DFT results

## RbTlCu2I4 (I222)
r2SCAN with spin–orbit coupling results
r2SCAN gap with SOC: 2.14 eV

## Cd₅(AsO₄)₃Cl (P6₃/m, hexagonal)
r2SCAN with spin–orbit coupling results
r2SCAN gap with SOC: 1.99 eV

## C₁₀H₁₄Br₂ClN (P1̄, triclinic)
r2SCAN with spin–orbit coupling results
r2SCAN gap with SOC: 3.93 eV

## BaYAuTe₂Se (Cmcm, orthorhombic)
r2SCAN with spin–orbit coupling results
r2SCAN gap with SOC: 0.88 eV

## LiBrO₄·H₂O (C2/c, monoclinic)
r2SCAN with spin–orbit coupling results
r2SCAN gap with SOC: 4.23 eV

## NaHBrCl (Cm, monoclinic)
r2SCAN with spin–orbit coupling results
r2SCAN gap with SOC: 5.20 eV

## C30H26F8N4O2 (P-1)
r2SCAN with spin–orbit coupling results
r2SCAN gap with SOC: 3.48 eV

## Y₄N₂S₃ (C2/c, monoclinic)
r2SCAN with spin–orbit coupling results
r2SCAN gap with SOC: 1.98 eV